Computed values

| Compound | System | Functional | Remark | Net s spin on the atom (in its PAW sphere) [electrons] | Net p spin on the atom (in its PAW sphere) [electrons] | Net d spin on the atom (in its PAW sphere) [electrons] |
|---|---|---|---|---|---|---|
| InGaZnO$_4$ (amorphous, low density, 5.53 g/cm³) | Zn atom (neighbours O at 1.91, 1.99 and 1.99 Å; nearest metal Zn at 2.79 Å; 2.22 Å from the defect) at an O vacancy (charge +1; the missing O was bonded to 3 In and 1 Zn; nearest metals In at 1.9 Å, Zn at 2.2 Å, In at 2.5 Å, In at 2.8 Å and In at 2.9 Å) | LAK on r2SCAN geometries | a learned potential made the glass; this form is never the stable one in HSE06 | 0.039 | 0.044 | 0.015 |
| non-crystalline Ga$_2$O$_3$ | Ga atom (neighbours O at 1.85, 1.86, 1.89, 1.95 and 2.31 Å; nearest metal Ga at 2.96 Å; 2.68 Å from the defect) at interstitial H (charge 0; as unbonded H; nearest metals Ga at 2.4 Å, Ga at 2.4 Å, Ga at 2.5 Å, Ga at 2.7 Å and Ga at 3.0 Å) | HSE06 on r2SCAN geometries | a learned potential made the glass; this form is never the stable one in HSE06 | -0.001 | -0.002 | 0.000 |